Computed values

[r²SCAN] Cr3Rh13 (Amm2): mean Bader charge (Cr) = 0.95 e, mean Bader charge (Rh) = -0.22 e
[r2SCAN+U shifted to the HSE06 gap] BaCoO6Se2 (C2/c): refractive index at long wavelengths = 1.83, electronic permittivity = 3.37, refractive index at 589 nm = 1.87, birefringence at long wavelengths = 0.128, birefringence at 589 nm = 0.138, Abbe number = 32
[r²SCAN] GaRh2Y (P4/mmm): mean Bader basin volume (Y) = 12.6 Å³, mean Bader basin volume (Rh) = 19.2 Å³, mean Bader basin volume (Ga) = 14.6 Å³
[HSE06] CaO7Si2Th (C2): computed least direct gap = 6.39 eV, computed band gap with spin-orbit coupling = 6.35 eV, computed least direct gap with spin-orbit coupling = 6.37 eV
[r²SCAN] Mn8SiTa3 (P3m1): volume = 13.5 Å³/atom
[r2SCAN+rVV10] LiC5H3O2N4·2H2O (P1): bulk over shear modulus = 2.61, longitudinal sound speed = 5.02 km/s, transverse sound speed = 2.53 km/s, mean sound speed = 2.83 km/s, Debye temperature = 407 K, minimum lattice thermal conductivity = 1.3 W/(m K)
[r²SCAN] CrNaSe2 (R-3m): elastic constant (C11) = 119 GPa, elastic constant (C12) = 28.4 GPa, elastic constant (C13) = 28.1 GPa, elastic constant (C33) = 79.5 GPa, elastic constant (C44) = 29.6 GPa, elastic constant (C14) = 9.7 GPa
[r²SCAN] InPd15Y4 (P4/mmm): electrons per atom (filled shells, Y 4d) = 2.0, band centre from the Fermi level (filled shells, Y 4d) = -2.74 eV, electrons per atom (filled shells, Pd 4d) = 9.4, band centre from the Fermi level (filled shells, Pd 4d) = -2.51 eV, electrons per atom (filled shells, In 5s) = 1.2, band centre from the Fermi level (filled shells, In 5s) = -5.53 eV
[r²SCAN] Pt2GaGe (P21/m): unscreened plasma energy of free electrons = 3.97 eV, least unscreened plasma energy over polarisations = 2.72 eV, lowest plasmon = 17.88 eV, sunlight absorbed by an opaque piece = 47 %, daylight through a 10 nm film = 22 %, width of hyperbolic range = 0.00 eV
[r²SCAN] C3V4Zn (P63/mmc): absorption of a small sphere in water (400 to 700 nm) = 13 μm²/μm³, absorption of a small sphere in water (700 to 1350 nm) = 2.9 μm²/μm³
[r²SCAN] Ag3CuSb3Se8 (R-3m), 121Sb Mössbauer spectroscopy: isomer shift against InSb (Sb) = -5.63 mm/s, quadrupole coupling (Sb) = -1.88 mm/s, field gradient Vzz (Sb) = 4.28 ×10²¹ V/m², field gradient's asymmetry (Sb) = 0.23
[r²SCAN] Ba2SiZn2 (C2/m): elastic constant (C11) = 59.8 GPa, elastic constant (C12) = 15.9 GPa, elastic constant (C13) = 20.6 GPa, elastic constant (C22) = 69.3 GPa, elastic constant (C23) = 15.7 GPa, elastic constant (C33) = 49.0 GPa
[r²SCAN] AsNaS4Yb (Ama2): quadrupole coupling size (As) = 19.3 MHz, highest NQR line (As) = 9.92 MHz
[r2SCAN+rVV10] CsYCuBr6 (P1): magnetic moment = 0.11 μB/atom
[r2SCAN + spin-orbit coupling] C8H5FeNO2S (P-1): valence spin splitting = 0.00 meV, valence spin splitting coefficient α = 0.00 eV Å, conduction spin splitting = 0.00 meV, conduction spin splitting coefficient α = 0.00 eV Å
[r2SCAN+rVV10] CrS4Te (P2/m): elastic constant (C11) = 162 GPa, elastic constant (C12) = 32.5 GPa, elastic constant (C13) = 13.6 GPa, elastic constant (C22) = 142 GPa, elastic constant (C23) = 14.0 GPa, elastic constant (C33) = 29.4 GPa